Computed values

GeP3 in R-3m / r2SCAN + Boltzmann transport with electron-phonon scattering (remark: this method missed its lab check) / phonon-limited electrical resistivity along a at 295 K 28.1 μΩ-cm / phonon-limited electrical resistivity along c at 295 K 13.5 μΩ-cm / phonon-limited resistivity 3/Tr(σ) at 295 K 20.7 μΩ-cm / electron mean free path λ at 295 K, from the ρλ product and the phonon-limited resistivity 10.3 nm
wurtzite-type AlN with lutetium substituted on 8.33% of the cation sites, (0001) film, εxx = εyy = -1%, single SQS cell (Al44Lu4N48), single ferroelectric domain / DFT-r2SCAN (remark: not checked against measurements) / elastic modulus C11 382 GPa / elastic modulus C12 152 GPa / elastic modulus C13 117 GPa / elastic modulus C33 355 GPa / elastic modulus C44 108 GPa
ThCr2Si2-type ScCo2Si2, single-crystalline, (111) top surface, in-plane current with I ⟂ [1-10], specularity parameter p = 0 at all surfaces / r2SCAN + a Boltzmann size-effect model (remark: not checked against measurements; its bulk resistivity comes from a calculation that missed its lab check) / electrical resistivity at T = 295 K for a square cross-section interconnect line with 5 nm width 26.8 μΩ-cm / electrical resistivity at T = 295 K for a square cross-section interconnect line with 10 nm width 18.2 μΩ-cm / electrical resistivity at T = 295 K for a square cross-section interconnect line with 20 nm width 13.8 μΩ-cm
Ru(0001), with a quarter layer of O in hcp hollows (2×2), S atom (bonded to 3 O and C) of intact adsorbed MeSO3H, coverage 0.99 per nm² / r2SCAN ΔSCF on r2SCAN+rVV10 geometries (remark: its lab check passed, but had no case like this; at best metastable, as a reacted form is lower) / BE(S 2p3/2) relative to the Fermi edge with single-line experimental calibration 168.40 eV
amorphous hydrogenated silicon with 10 at.% hydrogen content (simulated as H12Si108), one CO2 molecule / r2SCAN on r2SCAN+rVV10 geometries (remark: not checked against measurements; a learned potential made the glass; for the intact gas, which may also react with the glass) / solution energy E_sol at the lowest-energy site (gas-phase reference, negative = bound, median over 5 simulation cells) 0.20 eV
Si-terminated fluorite CoSi2(111) / 4 atomic planes of bcc Mo(110) / Si-terminated fluorite CoSi2(111) junction, bottom-up layer order, 8:15:8 surface meshes in the common cell, largest strain 3%, in-plane misorientation of close-packed rows 5° between layers 1 and 2 and 5° between layers 2 and 3, crystal axes of the two leads aligned / RPBE (remark: the same calculation in r2SCAN missed its lab check; an idealized interface) / work of adhesion per unit area between molybdenum and the upper CoSi2 crystal 3.06 J m-2
gaseous MoCl2 / ωB97M-V//PBE0-D3(BJ) / ground-state spin multiplicity (2S+1) 5
SiH2(NHtBu)2 adsorbed on α-quartz SiO2(0001) with 9.7 geminal silanols per nm², associative (non-dissociative) adsorption at 0.70 nm⁻² / rev-vdW-DF2//r2SCAN+rVV10 (remark: the same calculation in r2SCAN+rVV10 missed its lab check) / binding energy to the surface (negative if bound) -0.81 eV